Simulation summary

The ligand transfer O* + NbF5 → O-NbF4* + F*, which hands F to a top Zn atom (originally bonded to 3 O) on ZnO(10-10) (wurtzite, P6_3mc, bare surface) (1.34 nm² cell) was studied in r2SCAN+rVV10 (remark: not checked against measurements; a higher saddle may lie on the way), where its reaction barrier with respect to the adsorbed reactant equals 0.59 eV, its apparent activation barrier relative to the separated reactants equals -2.44 eV and its reverse barrier equals 0.25 eV. A Si atom (in H8NSi3; bonded to 3 H and N; one of 2 alike) of reacted trisilylamine (split into H8NSi3 (on Al and O) and H (on Al)) on clean α-Al2O3(0001) slab (coverage 0.73 per nm²) was studied in r2SCAN on r2SCAN+rVV10 geometries (remark: other products may be lower), where its Bader charge on Si in the ground state equals 2.73 e, its net Bader charge of the core-ionized silicon atom, core-hole charge included equals 1.98 e, its screening electrons gained by the adsorbate with the core hole (Bader count, which overstates charge transfer) equals 0.13 and its difference between the highest and lowest initial-state Si 2p3/2 shifts of like atoms equals 0.05 eV. Interstitial O in monoclinic HfO2 in P21/c (net spin 1 μB at charge +1 and 0 μB at charge 0) was studied in r2SCAN meta-GGA (remark: from an extrapolated curve; such values missed their lab check), where its relaxation energy in charge state +1, from the equilibrium geometry of charge state 0 equals 1.00 eV. Within r2SCAN+rVV10//rev-vdW-DF2, the reaction H2* + Cl* → HCl* + H* on Ir(111) precovered with 5.8 I per nm² (1.03 nm² cell) (remark: the same calculation in rev-vdW-DF2 missed its lab check on clean surfaces' barriers; an adsorbed state may be short-lived; only a state on top of the layer, and a chemisorbed one may have been missed) is found to have an Ea relative to separately adsorbed reactants of 0.55 eV. Within HSE06 on r2SCAN geometries, a Ga atom (bonded to 4 O; 3.24 Å from the defect) at an O vacancy (charge 0; the missing O was bonded to 1 In, 2 Ga and 1 Zn; nearest metals Ga at 1.6 Å, In at 1.6 Å, Zn at 1.9 Å, Ga at 3.2 Å and Ga at 3.2 Å) in amorphous In-Ga-Zn-O (In:Ga:Zn = 1:2:1) (remark: such values missed their lab check; a learned potential made the glass; includes a lasting rearrangement of the glass) is found to have a nuclear quadrupole coupling constant C_Q of ⁷¹Ga of 15.5 MHz. Within optB88-vdW//rev-vdW-DF2, NH3 on Mo(110) with preadsorbed ethylbenzene (1.1 molecules/nm²) (1.75 nm² cell, PhEt: ethylbenzene) (remark: the same calculation in rev-vdW-DF2 missed its lab check on clean surfaces) is found to have a chemisorption or physisorption energy (negative if bound) of -1.02 eV. Within optB88-vdW//rev-vdW-DF2, the Ta(CH3)Cl adsorbate on an ε-TaN(10-11) slab with N termination (remark: the same calculation in rev-vdW-DF2 missed its lab check) is found to have an E_f (vs. Ta(s), CH4(g), HCl(g), H2(g)) of -1.88 eV. Within HSE06 hybrid DFT, an Y vacancy in cubic Y2O3 (in its lowest form at each charge) (remark: the supercell may bias an open shell's anisotropy; not checked against measurements) is found to have a min. slope of formation energy vs. (001) biaxial tensile strain across orientational variants of the defect, charge 0 of -93 meV/%, a biaxial strain coefficient of the defect formation energy ((001) plane, tensile positive), highest value over all orientations, charge state 0 of 9 meV/%, a strain derivative of the defect formation energy for uniaxial stress along [110] (tensile strain positive), charge state 0, minimum over defect orientations of -74 meV/% and a highest slope of formation energy vs. tensile strain among defect orientations, uniaxial stress along [110], charge 0 of 81 meV/%.